Computed values

methylated amorphous SiO₂ with 2.8 Si-CH₃/nm² and 1.4 OH/nm² (model of SiOCH), reaction C4H11O3Si* + H2 → Si(nBu)(OH)3 + H* at a full inhibitor layer of butyltrihydroxysilane (bound by Si(nBu)(OH)3 → SiC4H11O3* + H*; 2.8 per nm²), supercell area 1.45 nm², p_gas = 10 Pa by transition-state theory on r²SCAN+rVV10 (remark: this method missed its lab check on layers' densities and losses; one patch of a glass that a learned potential made; the slab may have a lower form) => Arrhenius activation energy of the reaction from the adsorbed state at 250 °C 2.58 eV, log10(A / s⁻¹) for the reaction from the adsorbed state at 250 °C 10.0, log10 of the surface reaction rate constant relative to the adsorbed state, k in s⁻¹, T = 250 °C -14.9, log10 of the reverse rate constant in s⁻¹ at 250 °C 2.0, Ea,des of the gaseous product at 250 °C (Arrhenius) 0.88 eV, log10 of the prefactor of desorption of the gaseous product in s⁻¹ at 250 °C 18.6
clean Ru(0001) surface, reaction NiCp2 → C10H9Ni* + H* (by C-H scission; NiCp2 = bis(cyclopentadienyl)nickel) at a full inhibitor layer of (dimethylamino)trimethylsilane (bound by SiMe3(NMe2) → SiC5H14N* + ½ H2; 1.9 per nm²), less one molecule per cell,, supercell area 1.57 nm², p_gas = 10 Pa by transition-state theory on rev-vdW-DF2//r²SCAN+rVV10 (remark: not checked against measurements; a higher saddle may lie on the way; with estimated vibrations) => Arrhenius activation energy of the reaction from the adsorbed state at 250 °C 1.18 eV, log10 of the surface reaction rate constant relative to the adsorbed state, k in s⁻¹, T = 250 °C 1.7, log10 of the reverse rate constant in s⁻¹ at 250 °C -1.5, log10 of the reactive uptake coefficient at 250 °C 0.0
amorphous HfO2 with 6.7 OH per nm², reaction [C4H9S]* + HfCpCl3 → Cl* + [C4H9S]Hf(C5H5)Cl2 (HfCpCl3 = trichloro(cyclopentadienyl)hafnium) at a full inhibitor layer of butanethiol (bound by BuSH + OH* → C4H9S* + H2O; 3.3 per nm²), 1.19 nm² cell, gas at 10 Pa by transition-state theory on rev-vdW-DF2//r²SCAN+rVV10 (remark: not checked against measurements; from a constrained structure, not a true saddle; one patch of a glass that a learned potential made; the constraint may raise the top; the products lie above the transition state; with estimated vibrations) => Arrhenius activation energy of the reaction from the adsorbed state at 250 °C 1.18 eV, log10 of the surface reaction rate constant relative to the adsorbed state, k in s⁻¹, T = 250 °C 1.8, log10 of the reactive uptake coefficient at 250 °C -6.0
β-Si₃N₄(0001) with Cl and NH coverages of 6.0 and 6.0 nm⁻², reaction Cl* + Hf(NEtMe)4 → NEtMe* + HfCl(NEtMe)3 (Hf(NEtMe)4 = tetrakis(ethylmethylamido)hafnium), supercell area 1.50 nm², p_gas = 10 Pa by transition-state theory on HSE06-D3(BJ)//r²SCAN+rVV10 (remark: r2SCAN+rVV10 missed its lab check on sticking probabilities) => Arrhenius activation energy of the reaction from the adsorbed state at 250 °C 2.55 eV, log10 of the surface reaction rate constant relative to the adsorbed state, k in s⁻¹, T = 250 °C -16.3, log10 of the reverse rate constant in s⁻¹ at 250 °C -22.1, log10 of the reactive uptake coefficient at 250 °C -28.5
bare W(110), reaction [C4H9S]* + HfCl4 → Cl* + [C4H9S]HfCl3* at a full inhibitor layer of butanethiol (bound by BuSH → C4H9S* + ½ H2; 6.1 per nm²), less one molecule per cell,, 1.48 nm² cell, gas at 10 Pa by transition-state theory on rev-vdW-DF2//r²SCAN+rVV10 (remark: not checked against measurements; from a constrained structure, not a true saddle; the reference layer relaxed to a lower form; the top may be a constrained point on the way into the layer; with estimated vibrations) => Arrhenius activation energy of the reaction from the adsorbed state at 250 °C 0.75 eV, log10 of the surface reaction rate constant relative to the adsorbed state, k in s⁻¹, T = 250 °C 4.4, log10 of the reverse rate constant in s⁻¹ at 250 °C 0.6, log10(r_fwd / s⁻¹) per site at 250 °C, reverse reaction neglected -5.5
clean Cu(111) surface, reaction Ru(chd)(CO)3 → Ru(CO)3* + chd* (Ru(chd)(CO)3 = tricarbonyl(1,3-cyclohexadiene)ruthenium) at a full inhibitor layer of butanethiol (bound by BuSH → C4H9S* + ½ H2; 6.1 per nm²), supercell area 1.48 nm², p_gas = 10 Pa by transition-state theory on r²SCAN+rVV10 (remark: not checked against measurements; a surface atom is drawn up, over an unknown barrier; from a constrained structure, not a true saddle; its electronic state is in doubt; the top may be a constrained point on the way into the layer; with estimated vibrations) => Arrhenius activation energy of the reaction from the adsorbed state at 250 °C 3.84 eV, log10(A / s⁻¹) for the reaction from the adsorbed state at 250 °C 12.5, log10 of the surface reaction rate constant relative to the adsorbed state, k in s⁻¹, T = 250 °C -24.5, log10 of the reactive uptake coefficient at 250 °C -40.1
clean Ta(110) surface, reaction Ru(tmm)(CO)3 → C7H5O3Ru* + H* (by C-H scission; Ru(tmm)(CO)3 = tricarbonyl(trimethylenemethane)ruthenium), supercell area 1.23 nm², p_gas = 10 Pa by transition-state theory on rev-vdW-DF2//r²SCAN+rVV10 (remark: this method missed its lab check on sticking probabilities; the adsorbed molecule has a nearly broken bond) => Arrhenius activation energy of the reaction from the adsorbed state at 250 °C 0.44 eV, log10 of the surface reaction rate constant relative to the adsorbed state, k in s⁻¹, T = 250 °C 9.0
bare TiN(100), reaction Ru(tmm)(CO)3 → Ru(tmm)(CO)2* + CO* (Ru(tmm)(CO)3 = tricarbonyl(trimethylenemethane)ruthenium) at a full inhibitor layer of isopropanol (bound by iPrOH → C3H7O* + ½ H2; 5.0 per nm²), 1.78 nm² cell, gas at 10 Pa by transition-state theory on optB88-vdW//r²SCAN+rVV10 (remark: not checked against measurements; with estimated vibrations) => Arrhenius activation energy of the reaction from the adsorbed state at 250 °C 2.19 eV, log10 of the surface reaction rate constant relative to the adsorbed state, k in s⁻¹, T = 250 °C -9.8, log10 of the reverse rate constant in s⁻¹ at 250 °C 0.2, log10(r_fwd / s⁻¹) per site at 250 °C, reverse reaction neglected -18.8
hydroxylated monoclinic ZrO2(-111), with 4.5 bridging OH per nm², carrying the product of O-H* + Ru(PhEt)(Et-chd) → O-Ru(PhEt)(Et-chd·H)*, reaction Ru(PhEt)(Et-chd·H)* + H2 → RuH(PhEt)* + Et-chd·H2, 1.33 nm² cell, gas at 10 Pa by transition-state theory on rev-vdW-DF2//r²SCAN+rVV10 (remark: not checked against measurements; a lower path may exist; its electronic state is in doubt; the saddle may be that of another motion; with estimated vibrations) => Arrhenius activation energy of the reaction from the adsorbed state at 250 °C 1.51 eV, log10 of the surface reaction rate constant relative to the adsorbed state, k in s⁻¹, T = 250 °C -0.6, log10 of the reverse rate constant in s⁻¹ at 250 °C -1.6, log10 of the reactive uptake coefficient at 250 °C -13.5
disordered RuO2 layer on Ru(0001), with 3.8 OH per nm² (a model of ruthenium's native oxide), reaction [C4H9S]* + MoCl5 → Cl* + [C4H9S]MoCl4 at a full inhibitor layer of butanethiol (bound by BuSH + OH* → C4H9S* + H2O; 3.8 per nm²), less one molecule per cell,, 1.57 nm² cell, gas at 10 Pa by transition-state theory on rev-vdW-DF2//r²SCAN+rVV10 (remark: not checked against measurements; from a constrained structure, not a true saddle; its electronic state is in doubt; one patch of a glass that a learned potential made; the adsorbed precursor is ionized, so this holds only at about one per cell; the reference layer relaxed to a lower form; with estimated vibrations) => Arrhenius activation energy of the reaction from the adsorbed state at 400 °C 0.22 eV, log10 of the surface reaction rate constant relative to the adsorbed state, k in s⁻¹, T = 400 °C 9.4